DFT-r2SCAN run on tetragonal AlCr₈ (space group I4/mmm, no. 139), +0.5% strain applied along the [001] axis finished: unit cell dimension a = 8.556 Å, lattice parameter c = 2.843 Å, ρ = 7.067 g/cc, mean nearest-neighbor separation = 2.408 Å, minimum first-shell coordination distance d_min of Cr = 2.319 Å, distance from chromium to the furthest atom in its first coordination sphere = 2.983 Å